PBEsol ΔSCF on r2SCAN+rVV10 geometries gives a surface O atom (bonded to Si, and to Si of the adsorbate; 0.4 Å below the adsorbate-free surface's top heavy atom) beside the adsorbed product of the step O-Si(OEt)3* + H2O → O-Si(OH)(OEt)2* + EtOH (earlier: Si(OEt)4 binds at O-H and loses OEt as EtOH) on amorphous SiO2 with 4.1 OH groups/nm² (surface concentration Γ = 0.69 nm⁻²) (remark: its lab check passed, but had no case like this; one small patch, and a learned potential made the glass; the surface is metastable, as it has a lower form; the product may have lower forms) an O 1s binding energy (referenced to the vacuum level of the adsorbate-free surface, calibrated to one measured line) of 537.94 eV and a XPS chemical shift of O 1s from the substrate component of -0.22 eV.
r2SCAN ΔSCF gives an O atom (neighbours Zn at 1.84 Å (which has 4 O), Ga at 1.92 Å (5 O), Ga at 1.93 Å (5 O); 2.4 Å from the defect) at interstitial H (charge -1; as H on metal; nearest metals Ga at 1.6 Å, Ga at 2.5 Å, In at 2.7 Å, Ga at 2.9 Å and Ga at 3.4 Å) in a-InGaZnO (In:Ga:Zn = 1:4:1) (remark: not checked against measurements; a learned potential made the glass; usually not the lowest form at this charge; without the cell's charged background, about 0.2 eV higher per unit of positive charge) a core-electron binding energy shift ΔCEBE of O 1s from the O mean in the defect-free film of -0.73 eV.
optB88-vdW//r2SCAN+rVV10 predicts that the reaction Mo(NtBu)2(NMe2)2 → Mo(NtBu)2(NMe2)* + NMe2* (Mo(NtBu)2(NMe2)2 = bis(tert-butylimido)bis(dimethylamido)molybdenum) at a full inhibitor layer of 3-hexyne (bound by hexyne → C6H9* + ½ H2; 3.4 per nm²) on pristine W(110) (1.48 nm² surface unit cell) (remark: not checked against measurements; a higher saddle may lie on the way; its electronic state is in doubt) has an activation barrier from the adsorbed state of 4.21 eV.
HSE predicts that LuPdSn (P-62m, No. 189) (relaxed using the r2SCAN functional) has a Fermi velocity averaged over the Fermi surface of 6.45 ×10⁵ m/s.
ωB97X-D3(BJ) predicts that gaseous SiF(SH) (name: fluoro(sulfanyl)silicon) has an ω_harm (mode 1 of 6, numbered by increasing wavenumber) of 248 cm^-1, an ω_harm (mode 2 of 6, numbered by increasing wavenumber) of 381 cm^-1, an ω_harm (mode 3 of 6, numbered by increasing wavenumber) of 523 cm^-1, an ω_harm (mode 4 of 6, numbered by increasing wavenumber) of 744 cm^-1, an ω_harm (mode 5 of 6, numbered by increasing wavenumber) of 850 cm^-1 and an ω_harm (mode 6 of 6, numbered by increasing wavenumber) of 2746 cm^-1.
HSE06 on r2SCAN geometries predicts that an O atom (bonded to 1 In and 2 Ga; 2.68 Å from the defect) at interstitial H (charge -1; as a hydroxyl; nearest metals Ga at 2.5 Å, Zn at 2.5 Å, In at 2.6 Å, In at 2.6 Å and Zn at 3.3 Å) in non-crystalline InGaZnO4 formed by cooling at 3 kelvin per picosecond (remark: such values missed their lab check; a learned potential made the glass; it may ionize in a larger cell; metals trap two of the electrons, and in HSE06 such forms are almost never as stable as charge +1) has a ¹⁷O quadrupolar coupling constant C_Q of 5.86 MHz.
r2SCAN+rVV10 predicts that the reaction Si-O + H2O → Si-OH + H-O of one molecule with one Si-O bond in amorphous Al2SiO5 (at one 1.6 Å bond picked as typical, with the attacked Si bonded to 4 O, and the leaving O to 2 Si at an angle of 137° to the bond, in the product) (remark: a learned potential made the glass; other bonds change too; the attacked bond doesn't fully break) has a distance between the attacked Si and the leaving O of 1.74 Å, an interatomic distance from the attacked Si center to the O of the reacting molecule of 1.84 Å, an O–H distance (O from the molecule, H the transferred atom) of 3.28 Å and a d(O_leaving–H_transferred) of 0.98 Å.
transition-state theory on PBEsol with r2SCAN+rVV10's prefactor predicts that a single Ru adatom on 1 ML pseudomorphic Pd/Mo(110) (remark: not checked against measurements; the added element's arrangement is assumed) has a hop frequency per pathway in the easiest direction at 25 °C of 350 s⁻¹, a hop frequency per pathway in the easiest direction at 100 °C of 35000 s⁻¹, a hop frequency per pathway in the easiest direction at 250 °C of 6.5e+06 s⁻¹ and a hop frequency per pathway in the easiest direction at 400 °C of 1.2e+08 s⁻¹.